DFT results

According to PBEsol ΔSCF on r2SCAN+rVV10 geometries, a surface Ti atom (bonded to 5 O, and to O of the adsorbate; 1.6 Å below the adsorbate-free surface's top heavy atom) beside intact adsorbed acetylacetone (enol) on hydroxylated anatase TiO2(001) at a terminal OH coverage of 4.7 nm⁻² (coverage 0.78 per nm²) (remark: the real surface's full reconstruction is left out; its calibration, in a metal, may not carry over; less sure, as electrons probably drifted into a level that the hole pulls down; less sure for a transition metal in a compound) has a Ti 2p3/2 binding energy (referenced to the vacuum level of the adsorbate-free surface, calibrated to one measured line) of 463.09 eV.